Simulation summary

[DD-r2SCAN] baddeleyite-type HfO2, interstitial molybdenum atom (Mo(i)), spin state with total moment 2 μB for defect charge +2 and 1 μB for defect charge +1, metastable form of the defect at charge +1 (remark: such values missed their lab check): E_rel (q = +2, from the q = +1 geometry) = 0.93 eV, SHR in charge state +2, from the geometry of charge state +1 = 23, 1D effective phonon energy ħΩ, charge +2, +2/+1 CCD = 32 meV, E_rel (q = +1, from the q = +2 geometry) = 0.91 eV, SHR in charge state +1, from the geometry of charge state +2 = 23, 1D effective phonon energy ħΩ, charge +1, +2/+1 CCD = 32 meV